Computed values

Ta2N3F [C2/m] by r²SCAN → driving force (−ΔE) for reaction with solid copper 0.00 eV per Cu atom, relative mass increase Δm/m_0 for the first Cu uptake step 0.0 %